Calculated properties

compound & symmetry & system & functional & valence band maximum below the vacuum level [eV] \\
\hline
C9H4FeN2O4(001) surface & P2_1/c & outermost layer H (out of CH2), subsurface N (out of CN), C (out of CH), H (out of CH), C (out of CN), N, CH (out of CH2) and C, from the bulk band edges & HSE06 & 6.40 \\
Ba5As3(10-11) surface & P6_3/mcm & outermost layer Ba, subsurface As, from the bulk band edges & HSE06 & 2.78 \\
CuIn5S8(110) surface & F-43m & outermost layer a half-occupied layer of In2S4, subsurface CuIn3S4, from the bulk band edges & HSE06 & 6.37 \\
CuAlSeS(010) surface & Cc & outermost layer Cu, subsurface AlSeS, from the bulk band edges & r2SCAN & 5.49 \\
baddeleyite-type tantalum oxynitride(100) surface & - & outermost layer O, subsurface Ta, from the bulk band edges & HSE06 & 7.90 \\
Lu2WO6(10-1) surface & P2/c & outermost layer 2 O, subsurface W, from the bulk band edges & HSE06 & 8.77 \\
YSc3(BO3)4(010) surface & P-1 & outermost layer O, subsurface O and Sc2B2O2, from the bulk band edges & r2SCAN & 7.45 \\
Ba2YAlO5(10-1) surface & P2_1/c & outermost layer a half-occupied layer of Ba, subsurface Ba, O, O, YO2, Al2O2, YO2, O, O, Ba and 2 Ba, from the bulk band edges & HSE06 & 3.99 \\